Simulation summary

crystal  symmetry  functional  bulk resistivity times mean free path along the axis where the product is largest [×10⁻¹⁶ Ω m²]
tetragonal SrRhAl5  P4/mmm  r²SCAN  28.6
MnPt2Cu6  C2/m  r²SCAN  16.4
rhombohedral Ca3Mg7Zn2  R-3m  r²SCAN  16.6
LaPtGaSi  Cmcm  r²SCAN  47.0